Calculated properties

crystal, method, form. energy w.r.t. the atom in c-Si [eV], total-energy change for the migration step [eV]
Si jump along O-Si⁴⁺-O around site 32 of Si(110)/SiO2 interface model B (Si-O-Si bond angles of 171° and 150°), PET-MAD (a learned potential), 4.38, -1.32